{"compound": "the reaction NH3* → NH2* + H* on Ru(10-15) precovered with 2.4 Me-amd per nm²", "system": "1.69 nm² cell, Me-amd: N,N'-dimethylacetamidinate", "method": "rev-vdW-DF2", "TS N···H distance (bond cleavage) [Å]": 1.57, "imaginary frequency of the transition state (magnitude, rigid slab) [cm-1]": 1090, "net Bader charge of the adsorbate at the transition state [e]": -0.30, "E_ZPE(TS) − E_ZPE(IS) [eV]": -0.25}
{"compound": "conversion of adsorbed Hf(NH2)Cl to adsorbed Hf(HCl)(NH) on the Hf/N-terminated HfN(100) surface", "method": "rev-vdW-DF2", "TS N···H distance (bond cleavage) [Å]": 2.75, "transition-state Cl–H distance for the bond being formed [Å]": 1.33, "imaginary frequency of the transition state (magnitude, rigid slab) [cm-1]": 124, "net Bader charge of the adsorbate at the transition state [e]": -0.34, "E_ZPE(TS) − E_ZPE(IS) [eV]": -0.19}